According to LDA on r2SCAN+rVV10 geometries, a vacuum-separated Hf0.5Zr0.5O2 (-111) slab containing 3 cation layers and constructed from the monoclinic structure (space group P21/c) (layer-by-layer Hf/Zr alternation, 4 O per surface exchanged for F (2 F per O) in a 44 Å² cell) (remark: not checked against measurements) has a surface energy (mean of both faces, relative to the crystal and free HF and H2O at 0 K) of -1.2 J/m2, an energy relative to the bulk monoclinic (P21/c) phase and free HF and H2O at 0 K of -549.3 meV per cation, an energy change from the bare film (per O replaced by 2 F, taking up HF and giving off H2O, negative if favorable) of -1.746 eV and a magnitude of the difference between its faces' vacuum levels of 0.02 eV.
According to PBEsol on r2SCAN+rVV10 geometries, a free-standing (001) film of 8 cation layers cut from polar orthorhombic (Pca21) HfO2 (polar axis c, with 1 × (OH⁻ added on the positive face and H⁺ added on the negative face) per 26 Å² cell) (remark: not checked against measurements) has a surface energy (mean of both faces, relative to the crystal and free H2O at 0 K) of 1.3 J/m2, an energy relative to the bulk monoclinic (P21/c) phase and free H2O at 0 K of 319.1 meV per cation and an energy of the crystal that it was cut from relative to the bulk monoclinic (P21/c) phase of 60.0 meV per cation.
At the one-shot HSE06 on r2SCAN+rVV10 orbitals and geometries level, a substrate-free ZrO2 film with a thickness of 8 cation layers, cut parallel to the (011) plane of the polar Pca21 crystal (c-axis polarization, per 38 Å² cell: 1 extra F⁻ on the positive side, 1 extra H⁺ on the negative side) (remark: not checked against measurements) shows a surface energy (mean of both faces, relative to the crystal and free HF at 0 K) of 0.9 J/m2, an energy relative to the bulk monoclinic (P21/c) phase and free HF at 0 K of 334.0 meV per cation and an energy of the crystal that it was cut from relative to the bulk monoclinic (P21/c) phase of 62.4 meV per cation.